LaV$_2$B$_6$ (space group Immm, #71) by DFT (r2SCAN) → net magnetic moment μ 0.00 μ_B/atom
Na3BS3 (space group P-1) by DFT-PBE → ΔH$_f$ -0.95 eV atom⁻¹
Rb₂AgInCl₆ double perovskite by HSEsol → net magnetic moment μ 0.00 μ_B/atom
ThGaSi (space group I4$_1$md, #109), spin polarisation off by DFT (r2SCAN) → atomic volume 21.4 Å³ per atom
ZrCoGeH (space group P4/nmm) by DFT (r2SCAN) → atomic volume 12.0 Å³ per atom
SrHfF$_6$ (space group Fm$\bar{3}$m, #225) by DD-r2SCANH with spin-orbit coupling → energy by which the lowest direct gap exceeds the band gap with the DD-r2SCANH functional 0.00 eV
Zr5Pb3B (space group P63/mcm) by DFT-PBEsol → net magnetic moment μ 0.00 μ_B/atom
Mg2Ti2NbN5 (space group I41/a), no spin by DFT (r2SCAN) → ΔH$_f$ -1.52 eV atom⁻¹